Crystal, Space group, System, Method, Remark, Result
"180° polarization domain wall on the (010) plane of orthorhombic Hf0.929La0.036Ta0.036O2 (space group No. 29, Pca2_1)", -, "with the tetragonal pattern reversed and the polar layers in register, which is locally Pbca, one random arrangement of 168 sites", r²SCAN+rVV10, -, ⟨d(Hf)⟩ in the domain interior 2.148 Å; ⟨d(La)⟩ in the domain interior 2.383 Å; ⟨d(Ta)⟩ in the domain interior 2.069 Å; d_mean(Hf) at the domain wall 2.144 Å
8 ML WSe2 in the AbA BcB CaC AbA BcB CaC AbA BcB stacking arrangement, -, "sites lettered from the bottom, anions in capitals", HSE06 on r²SCAN+rVV10 geometries, not checked against measurements, mean on-site electrostatic potential of layer 2 with respect to that of layer 1 (layers labeled from the bottom) -36.9 mV; mean on-site electrostatic potential of layer 3 with respect to that of layer 2 (layers labeled from the bottom) -45.6 mV; mean on-site electrostatic potential of layer 4 with respect to that of layer 3 (layers labeled from the bottom) -46.2 mV; mean on-site electrostatic potential of layer 5 with respect to that of layer 4 (layers labeled from the bottom) -46.2 mV; mean on-site electrostatic potential of layer 6 with respect to that of layer 5 (layers labeled from the bottom) -46.3 mV; mean on-site electrostatic potential of layer 7 with respect to that of layer 6 (layers labeled from the bottom) -46.2 mV
gas-phase reaction CH3CHCHC(CH3)O → CH3C(O)CHCHCH2 + H, -, -, ωB97M(2)//PBE0-D3(BJ), not checked against measurements, reaction enthalpy ΔrH at T = 298 K 357.6 kJ/mol
the gas-phase dissociative electron attachment e⁻ + Sb(SH) → Sb⁻ + SH, -, -, ωB97M-V//ωB97X-D3(BJ), not checked against measurements, thermochemical threshold at 0 K 1.32 eV
polar orthorhombic (Pca21) HfO2, -, "(001) film at +3% biaxial strain, single domain, axis 1 the long one and 3 along the polarization as counted from fluorite", PBEsol, not checked against measurements, elastic stiffness constant C11 166 GPa; elastic stiffness constant C22 349 GPa; elastic stiffness constant C33 334 GPa; elastic stiffness constant C23 98 GPa; elastic stiffness constant C13 45 GPa; elastic stiffness constant C12 34 GPa
AlHCl(ads) → AlCl(ads) + H(ads) on the Ni(111) surface, -, -, r²SCAN+rVV10//rev-vdW-DF2, this method puts whole depositions too far uphill, ΔE_rxn (species adsorbed separately) -0.83 eV
reaction Ta(N(CH3)2)(NH)* → Ta(HN(CH3)2)N* on N-terminated ε-TaN(10-11), -, -, r²SCAN+rVV10//rev-vdW-DF2, this method puts whole depositions too far uphill, ΔE_rxn (species adsorbed separately) 0.43 eV
NbAs, #109, "unsupported 0.45-nm-thick nanosheet with (112) faces, made, 4 atomic layers, unlike faces with the top one Nb-terminated, 300 K, current along [11-1]", RPBE on rescaled r²SCAN geometries, "not checked against measurements; gapped, so only thermal carriers conduct and the value is very unsure", G_ball/W 0.135 G₀/nm; ballistic conductance per unit cross-sectional area 0.0230 ×10¹⁵ S/m²; ballistic conductance per area normalized to the bulk value 0.721; CRTA conductivity divided by the bulk value at identical τ 0.428
"amorphous mixed oxide of indium, gallium and zinc in the atomic proportions 3:2:1", -, "Zn atom (neighbours O at 1.98, 2.06, 2.09 and 2.19 Å; H at 1.81 Å; nearest metal In at 3.15 Å; 1.81 Å from the defect) at interstitial H (charge -1; as H on metal; nearest metals Zn at 1.8 Å, In at 1.9 Å, Ga at 2.9 Å, Zn at 3.1 Å and In at 3.1 Å)", HSE06 ΔSCF on r²SCAN geometries, "not checked against measurements; a learned potential made the glass; usually not the lowest form at this charge; without the cell's charged background, about 0.2 eV higher per unit of positive charge", Zn 2p core-level binding energy shift relative to the Zn average in the defect-free film -0.16 eV
gas-phase reaction Al(N(CH3)2)2(iPr-amd) → Al(CH3CH(CH2)NC(CH3)NCH(CH3)CH3)(N(CH3)2) + HN(CH3)2, -, "iPr-amd: N,N'-diisopropylacetamidinate", ωB97M(2)//PBE0-D3(BJ), not checked against measurements, reaction enthalpy ΔrH at T = 298 K 210.1 kJ/mol
the gas-phase reaction AlH2(EtCp) → AlH + cyclo[C(CH2CH3)CHCH2CHCH], -, -, r²SCAN+rVV10//PBE0-D3(BJ), the same calculation in ωB97M-V missed its lab check, reaction enthalpy ΔrH at T = 298 K 232.4 kJ/mol
WO2Cl2/W(110), -, -, RPBE//rev-vdW-DF2, "the same calculation in rev-vdW-DF2 missed its lab check; a pose with a barely broken bond is lower; some starts fell apart, so it may be short-lived", "adsorption energy, with more negative values meaning stronger binding -2.31 eV; ΔEf [W(s), HCl(g), H2O(g), H2(g) reference] -3.30 eV"
MoBr* on Si-terminated tetragonal MoSi2(112) precovered with 7.3 Si*/nm², -, 1.24 nm² cell, RPBE//rev-vdW-DF2, the same calculation in rev-vdW-DF2 missed its lab check on clean surfaces; the search may have missed a lower arrangement of the layer, "formation energy (reference species: Mo(s), HBr(g), H2(g)) -1.20 eV; change in adsorption energy relative to the clean surface (positive = weaker binding) 0.30 eV"
CsCl-type HfRu, -, r2SCAN structure, LAK, -, vF (Fermi-surface average) 8.26 ×10⁵ m/s
"Si-O bond breaking by HF + H3O⁺ (aqueous, SiO_xN_y cluster model Si(NH2)3-OSiH3)", -, "3 further explicit waters, etchant at 1 mol/L, its parts already together, associative path", ωB97M-V/SMD//B3LYP-D4, this method missed its lab check, "relative electronic energy of intermediate 3 (adduct, separated reactants as zero) -192.2 kJ/mol; TS4 electronic energy for the H-transfer step referenced to the reactants at infinite separation -177.1 kJ/mol; electronic energy of INT4 (adduct) relative to the separated reactants -177.0 kJ/mol; electronic energy of the fifth transition state relative to the separated reactants (H transfer) -157.1 kJ/mol; electronic energy change from the separated reactants to the fifth intermediate (an adduct) -167.8 kJ/mol; electronic energy of the sixth transition state relative to the separated reactants (Si-O breaks) -152.9 kJ/mol"
diamond cubic Si, #227, "platinum–oxygen defect pair (Pt_{Si}–O_{i}), charge +1, spin 1/2, about Cs symmetry, nucleus: Si with 4 Si at 2.35 to 2.37 Å, 4.01 Å from the atom with the most spin, mean of 2 alike", PBEsol on HSE06 geometries, probably depends on the cell's size; the isotropic part lacks core polarization, isotropic part of the ²⁹Si hyperfine tensor -11.8 MHz; silicon-29 dipolar hyperfine coupling constant (A∥ − A_iso)/2 -3.41 MHz